{"formula": "ordered LaIn1.5Al0.5", "sg": "Fmmm, #69", "case": "zirconium replacing lanthanum (Zr_La) (14-fold site), 1 out of 12", "xc": "optB88-vdW", "mean density of states in a window of roughly ±0.4 eV centred on EF [states/eV per atom]": 0.527}
{"formula": "Ca4RhAg3", "sg": "R-3m, #166", "case": "neutral vacant calcium site (Va_Ca) (next to 5 Ag, 6 Ca and 3 Rh), simulation box of 32 atoms", "xc": "vdW-DF-C09", "mean density of states in a window of roughly ±0.4 eV centred on EF [states/eV per atom]": 0.454}